First-principles data

A C atom (in C12H16HfN; bonded to 3 C and Hf; one of 2 alike) of the adsorbed product of the step O-Hf(MeCp)2(OMe)* + NH3 → O-Hf(MeCp)2(NH2)* + MeOH (earlier: Hf(MeCp)2Me(OMe) binds at O-H and loses Me as CH4) on α-cristobalite SiO$_2$(101) with 4.9 Q³ silanols/nm² (adsorbed at an areal density of 0.61/nm²) was studied in r2SCAN ΔSCF on r2SCAN+rVV10 geometries (remark: not checked against measurements; the product may have lower forms), where its core-level C 1s binding-energy shift (relative to C bonded to 3 C and Hf in gaseous Hf(MeCp)2Me(OMe)) equals 0.47 eV, its initial-state part of the C 1s shift (relative to C bonded to 3 C and Hf in gaseous Hf(MeCp)2Me(OMe)) equals 0.96 eV and its final-state (screening) part of the C 1s shift (relative to C bonded to 3 C and Hf in gaseous Hf(MeCp)2Me(OMe)) equals -0.49 eV.